Computed values

r2SCAN predicts that zinc tungsten oxide in P2/c, monoclinic (+2% uniaxial deformation along [010], cell otherwise fixed) has a calculated energy gap of 3.28 eV.
HSE06 predicts that CsKAuP in P21/m, monoclinic (under 1 GPa pressure) has a calculated energy gap of 1.35 eV.
HSE06 predicts that CaSrF2 in C2/m has a calculated energy gap of 0.00 eV.
r2SCAN+D4 gives BiSbS3 in Pmn21, orthorhombic (in the BiSbSe3 lattice) a calculated energy gap of 1.40 eV.
PBEsol gives Ca2CuSnN in P4/mmm a calculated energy gap of 0.00 eV.
HSE06 predicts that Ti7NbC4 in R3m, rhombohedral has a calculated energy gap of 0.00 eV.
HSE06 predicts that strontium aluminum niobate in Fm-3m, cubic (+1% isotropic strain within the (111) plane) has a calculated energy gap of 4.52 eV.
PBEsol predicts that MgCdS2 in Pmmn, orthorhombic has a calculated energy gap of 1.16 eV.
SCAN0 gives InGaAlAs3 in P3m1, trigonal a calculated energy gap of 1.81 eV.
HSE06 gives NbNi2Si2 in I4/mmm (on the lattice of ZrNi2Si2) a calculated energy gap of 0.00 eV.
HSE12s predicts that Sn2S3Se in C2/m has a calculated energy gap of 1.42 eV.
HISS gives Na3Ba2CaP2As in Amm2, orthorhombic (in the Na3Ba2CaP2Sb lattice) a calculated energy gap of 2.11 eV.